Simulation summary

According to DFT-HSE06, Sn-site Al (next to 3 Ge and 1 Si) in Sn₂Ge₇Si₇ [Pm] (substituted fraction x = 1/4) has a calculated gap between filled and empty levels of 0.000 eV. At the DFT (LDA) level, neutral As on the In site in InGaAsSb [I2₁2₁2₁] (32-atom simulation cell) shows a calculated gap between filled and empty levels of 0.000 eV.